Calculated properties

CaAs₂ in P2₁/m was studied in SevenNet-0 (machine-learned potential) (remark: doubtful: it relaxed to a cell whose proportions differ from the given one's by over 8%), where its mean atomic volume equals 23.6 Å³ per atom.